Calculated properties

We ran transition-state theory on r²SCAN+rVV10 on Mo(C6H6)2 adsorbed on methylated a-SiO2 representing SiOCH, with surface densities of 2.8 nm⁻² for Si-CH3 and 1.4 nm⁻² for OH (1.45 nm² cell) (remark: not checked against measurements; a structure isn't fully relaxed; one patch of a glass that a learned potential made; the slab may have a lower form) and found that its Arrhenius E_a for molecular desorption at 250 °C is 0.63 eV, its log10(ν_des / s⁻¹) for desorption of the intact molecule at 250 °C is 16.6, its common logarithm of k_des in s⁻¹ for the molecularly adsorbed species leaving intact at 150 °C is 9.1, its common logarithm of k_des in s⁻¹ for the molecularly adsorbed species leaving intact at 250 °C is 10.6, its common logarithm of k_des in s⁻¹ for the molecularly adsorbed species leaving intact at 350 °C is 11.5 and its common logarithm of k_des in s⁻¹ for the molecularly adsorbed species leaving intact at 450 °C is 12.2.